Computed values

With r²SCAN+D4, we obtain for Si(NH3)H4 (space group R3m, rhombohedral) a magnetic moment of 0.0 μB/atom.